Simulation summary

At the RPBE on rescaled r2SCAN geometries level, a N interstitial defect (N(i)) in tetragonal NbAl3 intermetallic in I4/mmm (under 1 bar of N2, if no compound forms) (remark: not checked against measurements) shows a log10 of the solubility in N atoms per host atom (100 °C) of -19.7, a log10 of the solubility in N atoms per host atom (400 °C) of -13.0 and a log10 of the solubility in N atoms per host atom (800 °C) of -9.9.

At the PBEsol on rescaled r2SCAN geometries level, a N interstitial defect (N(i)) in hexagonal vanadium aluminum carbide (V2AlC) in P63/mmc (under 1 bar each of NH3 and H2, if no compound forms) (remark: not checked against measurements; beyond the dilute limit, so only a formal value) shows a log10 of the solubility in N atoms per host atom (100 °C) of -0.8, a log10 of the solubility in N atoms per host atom (400 °C) of -0.2 and a log10 of the solubility in N atoms per host atom (800 °C) of 0.2.

At the PBEsol on rescaled r2SCAN geometries level, interstitial N in RuTi in Pm-3m (under 1 bar of N2, if no compound forms) (remark: not checked against measurements) shows a log10 of the solubility in N atoms per host atom (800 °C) of -2.3.

At the r²SCAN level, a N interstitial defect (N(i)) in trigonal tantalum carbide (Ta2C) in P-3m1 (under 1 bar of N2, if no compound forms) (remark: not checked against measurements; beyond the dilute limit, so only a formal value) shows a log10 of the solubility in N atoms per host atom (100 °C) of 10.7, a log10 of the solubility in N atoms per host atom (400 °C) of 3.7 and a log10 of the solubility in N atoms per host atom (800 °C) of 0.5.